BaZnSnS$_{4}$ (Fdd2), nitrogen dopant on a sulfur site, on the 16b lattice site at 0.03, 0.38, 0.63 by r2SCAN+rVV10 with HSE06 band edges => number of unpaired spins in charge state +2 1, number of unpaired spins in charge state 0 1, number of unpaired spins in charge state -1 0.00
BaZn$_{3}$V$_{2}$O$_{8}$(OH)$_{2}$ (R$\bar{3}$m), missing vanadium atom by r2SCAN with HSE06 band edges (remark: By its imaginary polar vibration the perfect crystal would distort at 0 K, and these numbers are for the undistorted form) => number of unpaired spins in charge state -5 0.00
Ba$_{3}$SrSb$_{2}$O$_{9}$ (P$\bar{1}$), missing strontium atom, on the 1b lattice site at 0, 0, 0.5 by r2SCAN with HSE06 band edges => number of unpaired spins in charge state +4 0.00, number of unpaired spins in charge state +3 1, number of unpaired spins in charge state +2 2, number of unpaired spins in charge state +1 1, number of unpaired spins in charge state 0 0.00, number of unpaired spins in charge state -1 1
WSeS (P-3m1), N on Se's site by r2SCAN+rVV10 with HSE06 band edges => number of unpaired spins in charge state 0 1, number of unpaired spins in charge state -1 0.00
Ca$_{3}$BN$_{3}$ (P4/mmm), calcium interstitial by r2SCAN with HSE06 band edges (remark: further charges may be stable) => number of unpaired spins in charge state +2 0.00, number of unpaired spins in charge state +1 1, number of unpaired spins in charge state 0 0.00
La$_{3}$Cu$_{3}$Sb$_{4}$ (I$\bar{4}$3d), missing antimony atom by r2SCAN with HSE06 band edges => number of unpaired spins in charge state 0 1, number of unpaired spins in charge state -1 0.00
NaGaO$_{2}$ (Pna2$_{1}$), ytterbium dopant on a sodium site by r2SCAN with HSE06 band edges (remark: further charges may be stable) => number of unpaired spins in charge state +2 1, number of unpaired spins in charge state +1 0.00
Mg2SiO4 (Fd-3m), P on Si's site by r2SCAN with HSE06 band edges => number of unpaired spins in charge state +1 0.00, number of unpaired spins in charge state 0 1, number of unpaired spins in charge state -1 0.00
Al$_{2}$BiSb (I$\bar{4}$2d), antisite antimony on the aluminum sublattice by r2SCAN+rVV10 with HSE06 band edges => number of unpaired spins in charge state +2 0.00, number of unpaired spins in charge state +1 1, number of unpaired spins in charge state 0 0.00, number of unpaired spins in charge state -1 1
Si2ON2 (Cmc21), P on O's site by r2SCAN with HSE06 band edges => number of unpaired spins in charge state +3 0.00, number of unpaired spins in charge state +2 1, number of unpaired spins in charge state +1 0.00, number of unpaired spins in charge state 0 1, number of unpaired spins in charge state -1 0.00
Y2SiO5 (P21/c), O vacancy, site 4e at 0.29 0.07 0.34 by r2SCAN with HSE06 band edges => number of unpaired spins in charge state +2 0.00, number of unpaired spins in charge state 0 0.00, number of unpaired spins in charge state -1 1, number of unpaired spins in charge state -2 0.00
orthorhombic AgAlO$_{2}$, missing silver atom by r2SCAN with HSE06 band edges (remark: further charges may be stable) => number of unpaired spins in charge state 0 1, number of unpaired spins in charge state -1 0.00
Ag$_{2}$CdSiTe$_{4}$ (I$\bar{4}$2m), indium dopant on a cadmium site by r2SCAN+rVV10 with HSE06 band edges => number of unpaired spins in charge state +1 0.00, number of unpaired spins in charge state 0 1, number of unpaired spins in charge state -1 0.00
CdZn7Se8 (F-43m), Fe on Zn's site, site 24g at 0.0 0.25 0.25 by r2SCAN with HSE06 band edges => number of unpaired spins in charge state +1 5, number of unpaired spins in charge state 0 4
chalcopyrite CdGeP$_{2}$ (I$\bar{4}$2d), manganese dopant on a germanium site by r2SCAN with HSE06 band edges => number of unpaired spins in charge state +1 2, number of unpaired spins in charge state 0 3, number of unpaired spins in charge state -1 4, number of unpaired spins in charge state -2 5
ScVO$_{2}$(SeO$_{3}$)$_{2}$ (P2$_{1}$/c), nitrogen dopant on an oxygen site, crystallographic site 4e, x/a = 0.5, y/b = 0.57, z/c = 0.97 by r2SCAN with HSE06 band edges => number of unpaired spins in charge state +2 1, number of unpaired spins in charge state +1 0.00, number of unpaired spins in charge state 0 1, number of unpaired spins in charge state -1 0.00